Simulation summary

Cs2CdGe3Se8 (P212121) was studied in PBEsol, where its enthalpy of formation equals -0.61 eV per atom. Heusler Ni2TiAl was studied in B3LYP, where its enthalpy of formation equals -0.67 eV per atom.